beryllium silicon nitride (BeSiN2) (Pmc2_1)
functional: AFQMC on the volume (against r²SCAN)
relative AFQMC correction to the equilibrium volume: 0.6 %